{"formula": "α-SnSe", "sg": "Pnma", "case": "Mn on Sn's site, in the growth that favours it most", "xc": "r²SCAN+rVV10 with HSE06 band edges", "E_form (E_F at midgap) [eV]": 0.97}